First-principles data

Crystal & Symmetry & Method & Volume per atom [Å3/atom] \\
\hline
LiAgB2F8 & P-3m1, trigonal & r²SCAN & 11.9 \\